First-principles data

When kieserite (MgSO₄·H₂O) is calculated with r2SCAN, the elastic stiffness constant C46 is 5.3 GPa.
When Ag₆LaBa₂ (P6/mmm) is calculated with r2SCAN, the number of electrons in occupied 4d states per Ag atom is 9.9 and the E_F-referenced center of mass of the occupied Ag 4d partial DOS is -4.99 eV.
When Sc₂SiSb (Cmcm) is calculated with r2SCAN, the electronic density of states N(E_F) with SO coupling is 0.30 per eV per atom.
When Sc₃GeTe₂ (C2/c) is calculated with r2SCAN, the elastic stiffness constant C46 is 15.3 GPa.